An In atom (neighbours O at 2.07, 2.16, 2.16, 2.25 and 2.25 Å; nearest metal Ga at 2.97 Å; 2.15 Å from the defect) at an O vacancy (charge +1; the missing O was bonded to 3 In; nearest metals In at 1.8 Å, In at 2.0 Å, In at 2.2 Å, Zn at 3.2 Å and Zn at 3.4 Å) in a-InGaZnO4 (low density, 4.75 g/cc) was studied in DFT (r2SCAN) (remark: a learned potential made the glass; this form is never the stable one in HSE06), where its s contribution to the local spin moment in the PAW sphere equals 0.005 electrons, its l = 1 projected spin population in the atom's PAW augmentation sphere equals 0.003 electrons and its net spin of d character in the atom's projector augmented-wave sphere equals 0.004 electrons.